Calculated properties

Cs2GeF6 in Fm-3m by DFT-r2SCAN => bulk modulus 19 GPa
pyrite FeS2 in Pa-3, without spin polarization by DFT-r2SCAN => bulk modulus 156 GPa; vs lab value: FeS2 (pyrite, Pa-3): bulk modulus = 147.4 GPa
LaIrBeH in P4/nmm by DFT-r2SCAN => bulk modulus 76 GPa
LaAgSn in P6_3mc by DFT-r2SCAN => bulk modulus 66 GPa
Mg3Cr2Si3O12 in Ia-3d by r2SCAN+U => bulk modulus 164 GPa
CsCl-type CoBe by DFT-r2SCAN => bulk modulus 208 GPa
YMgB4 in Cmmm by DFT-r2SCAN => bulk modulus 161 GPa
Ni2In3Sn in Fmm2 by DFT-r2SCAN => bulk modulus 93 GPa